| formula | symmetry | method | remark | bulk modulus [GPa] |
|---|---|---|---|---|
| Rb2SCl6 | Fm-3m | PET-MAD-S 1.6 (machine-learned potential) | - | 15 |
| W3NbS8 | R-3m | BEEF-vdW | - | 30 |
| Zr2SSe3 | P-3m1 | GFN1-xTB (tight binding) | doubtful: it relaxed to a cell whose proportions differ from the given one's by over 8% | 40 |
| RePt3 | I4/mmm | HSE06 hybrid DFT | - | 330 |
| Ca2CoO3 | P-3m1 | rigid-ion Morse (force field) | - | 127 |
| In2Au2MgCa | P-3m1 | DFT (PBEsol) | - | 59 |
| InTlK2Cl8 | I-4 | DFT (PBEsol) | - | 13 |
| PtCoZnGa | F-43m | MACE-MPA-0 (machine-learned potential) | not the ground state | 175 |